c-boron nitride, nitrogen self-interstitial, N↑ − N↓ equivalent to 2 μB at q = +1 and 1 μB at q = 0 by HISS → mass-weighted lattice relaxation ΔQ between the +1 and 0 charge states 0.67 amu^½ Å, ΔR_max between charge states +1 and 0 0.07 Å
zircon (ZrSiO4), yttrium replacing zirconium, N↑ − N↓ equivalent to 1 μB at q = 0 and 0 μB at q = -1 by HSE (remark: depends on the cell's size) → mass-weighted lattice relaxation ΔQ between the 0 and -1 charge states 2.96 amu^½ Å, ΔR_max between charge states 0 and -1 0.40 Å
alpha-quartz SiO2 (P3221), As on Si's site next to C on O's site, net spin 0 μB at charge +1 and 1 μB at charge 0 by r²SCAN (remark: it has rearranged away from the named sites; the same atoms are lower as another defect) → mass-weighted lattice relaxation ΔQ between the +1 and 0 charge states 2.51 amu^½ Å, ΔR_max between charge states +1 and 0 0.29 Å
cubic yttrium oxide (#206), cobalt replacing yttrium, on Y bonded to 6 O at 2.28 Å on average, magnetization 3 μB per cell at charge +1 and 4 μB per cell at charge 0, not the lowest-energy form at charge +1 by r²SCAN (remark: the same atoms are lower as another defect) → mass-weighted lattice relaxation ΔQ between the +1 and 0 charge states 2.93 amu^½ Å, ΔR_max between charge states +1 and 0 0.36 Å
4H-SiC (P63mc), As on Si's site next to Cl on C's site, on the hexagonal site of Si and the quasi-cubic site of C, net spin 0 μB at charge +2 and 1 μB at charge +1, in a metastable form at charge +1 by DD-r²SCAN → mass-weighted lattice relaxation ΔQ between the +2 and +1 charge states 1.64 amu^½ Å, ΔR_max between charge states +2 and +1 0.28 Å
interstitial H near the interface of Al2O3 on In-terminated InAs(001), 2.1 Å into the InAs from interface 2, the lower cation-terminated (001) face of InAs against Al2O3, bonded to 1 As at charge +1, bonded to 1 In at charge -1 by HSE (remark: one site in one model; one charge is only metastable; includes a wider rearrangement of the stack; not converged with the cell's size; this method missed its lab check; includes rebonding) → 1D configuration coordinate offset ΔQ, charge states +1/-1 14.3 amu^½ Å
near-interface H interstitial at HfO2 on GaN(0001), HfO2/GaN(000-1) (N face) interface 2, 0.1 Å into the GaN, 1 N bonded at q = +1, 3 Hf bonded at q = -1 by HSE (remark: one site in one model; a metastable level; includes a wider rearrangement of the stack; the H stays a proton, with its electrons on the stack's own atoms; not converged with the cell's size; this method missed its lab check; includes rebonding) → 1D configuration coordinate offset ΔQ, charge states 0/-1 35.5 amu^½ Å
zinc-blende GaAs (F-43m), Rh on Ga's site, net spin 1 μB at charge +1 and 2 μB at charge 0 by HSE (remark: the spin is unsure) → mass-weighted lattice relaxation ΔQ between the +1 and 0 charge states 2.54 amu^½ Å, ΔR_max between charge states +1 and 0 0.11 Å
w-aluminum nitride, gold replacing aluminum, N↑ − N↓ equivalent to 3 μB at q = +1 and 2 μB at q = 0 by DD-r²SCAN → mass-weighted lattice relaxation ΔQ between the +1 and 0 charge states 2.24 amu^½ Å, ΔR_max between charge states +1 and 0 0.14 Å
IGZO (#10), tin replacing indium paired with tungsten replacing indium, cations ordered, sites In with 6 O at a mean 2.19 Å and In with 6 O at a mean 2.19 Å, net moment 1 μB at charge +3 and 2 μB at charge +2, taken in its metastable configuration at charge +3 by HISS (remark: the pair isn't bound at some charges) → mass-weighted lattice relaxation ΔQ between the +3 and +2 charge states 2.43 amu^½ Å, ΔR_max between charge states +3 and +2 0.16 Å
interstitial oxygen near the HfO2/Ge(001) heterointerface, 5.9 Å into the amorphous HfO2 from interface 1, the upper (001) face of Ge against HfO2, bonded to 3 Hf + 1 O at charge 0, bonded to 3 Hf at charge -2 by HSE (remark: one site in one model; one charge is only metastable; includes a wider rearrangement of the stack; the defect moves or rebonds away from this site; its depth differs with its charge; this method missed its lab check; includes rebonding) → 1D configuration coordinate offset ΔQ, charge states 0/-2 27.5 amu^½ Å
diamond cubic silicon (#227), substitutional aluminum dopant paired with a substitutional platinum dopant, N↑ − N↓ equivalent to 1 μB at q = 0 and 0 μB at q = -1 by HISS (remark: the spin is unsure) → mass-weighted lattice relaxation ΔQ between the 0 and -1 charge states 2.65 amu^½ Å, ΔR_max between charge states 0 and -1 0.14 Å
magnesium oxide (#225), carbon replacing oxygen, N↑ − N↓ equivalent to 0 μB at q = +6 and 1 μB at q = +5 by DD-r²SCAN (remark: it has rearranged away from the named sites; one charge is never the lowest (negative U); an unsure charge correction) → mass-weighted lattice relaxation ΔQ between the +6 and +5 charge states 1.96 amu^½ Å, ΔR_max between charge states +6 and +5 0.22 Å
an As vacancy near the interface of Al2O3 on In0.5Ga0.5As(110), 9.1 Å into the In0.5Ga0.5As from interface 2, the lower (110) face of In0.5Ga0.5As against Al2O3, at a site bonded to 2 Ga + 2 In by HSE (remark: one site in one model; one charge is only metastable; the defect moves or rebonds away from this site; this method missed its lab check; includes rebonding) → 1D configuration coordinate offset ΔQ, charge states -1/-3 19.9 amu^½ Å
theta-alumina, nitrogen replacing oxygen, on O bonded to 4 Al at 1.93 Å on average, magnetization 1 μB per cell at charge 0 and 0 μB per cell at charge -1, not the lowest-energy form at charge 0 by HISS → mass-weighted lattice relaxation ΔQ between the 0 and -1 charge states 1.90 amu^½ Å, ΔR_max between charge states 0 and -1 0.20 Å
HZO (#7), carbon replacing oxygen paired with the hydrogen interstitial, O position, neighbour shell 2 Hf + 2 Zr averaging 2.19 Å, spin moment 1 μB at q = -2, 0 μB at q = -3, metastable at q = -2 by DD-r²SCAN (remark: one charge is never the lowest (negative U)) → mass-weighted lattice relaxation ΔQ between the -2 and -3 charge states 2.37 amu^½ Å, ΔR_max between charge states -2 and -3 0.11 Å